* Ba₂SbI (#156), neutral iodine vacancy defect, 36-atom cell, from the pure elements: MACE-MPA-0 (machine-learned potential) ΔEf 3.32 eV
* ordered Sn₀.₀₆₂₅Ge₀.₀₆₂₅Si₀.₈₇₅ (#8), neutral silicon vacancy defect (site 5 of 10), 32-atom cell, from the pure elements: DFT-r2SCAN (remark: doubtful: it includes the strain energy of another functional's geometry) ΔEf 2.24 eV
* SnSi3 (Pmn21), neutral Sn vacancy, 32-atom cell, Sn-rich: DFT-r2SCAN ΔEf 3.35 eV
* Sc₂InAl₂N₅ (#160), neutral aluminum antisite on the indium site, 40-atom cell, from the pure elements: AM05 (remark: doubtful: it includes the strain energy of another functional's geometry) ΔEf -2.83 eV